* TaWCO (P3m1), constrained to the TaWCN lattice: PBE mean distance to the closest neighbouring atom 1.991 Å, average nearest-neighbor distance at the 4-coordinate O site 2.166 Å
* AuCl (P42/ncm): r2SCAN+D3(BJ) (remark: doubtful) mean distance to the closest neighbouring atom 2.327 Å, average nearest-neighbor distance at the 2-coordinate Cl site 2.327 Å
* LiAg (R-3m), on the lattice of LiCu: PBE mean distance to the closest neighbouring atom 2.617 Å, average nearest-neighbor distance at the 12-coordinate Ag site 2.631 Å
* zircon-type ZrSiO4, (001) in-plane biaxial strain of +1.5%, no out-of-plane cell relaxation: PBEsol mean distance to the closest neighbouring atom 1.730 Å, shortest O–neighbor distance in the first coordination shell 1.643 Å, longest O–neighbour distance in the first coordination sphere 1.643 Å